DFT results

formula	space group	case	method	remark	total magnetic moment per atom [μB/atom]	observed
Sn3Co6V2Ti	Immm	-	r2SCAN+rVV10	-	0.67	-
Mn3Ge	I4/mmm	(100) biaxial strain, ε = +0.5%	EV93	not the ground state	1.24	unstrained Mn3Ge (D0_22, I4/mmm): saturation moment per atom = 0.23 μB (298 K, composition Mn3.4Ge)
NiSr3O4	R-3c	-	SOGGA	-	0.25	-
YCr2Ga2C	P4/mmm	-	DFT-r2SCAN	-	0.56	-
AuNi5	P4/mmm	-	DFT (LDA)	-	0.43	-
La2GdAl3Te6	P1	-	DFT-HSE06	-	0.58	-
CmCo2	Fd-3m	same lattice as CmPt2	DFT-r2SCAN	-	3.30	-
PdNi2Cr	P4/mmm	-	LDA+SOC	-	0.55	-
HfCo2In	Immm	-	mBEEF	-	0.36	-
GaNiMo2	F-43m	fixed Fe2NiGa cell	DFT-r2SCAN	-	0.23	-
D019 Co3W	-	(0001) biaxial strain, ε = -1%	DFT (LDA)	-	0.13	-
Ti2Ru	P-3m1	-	SCAN	-	0.43	-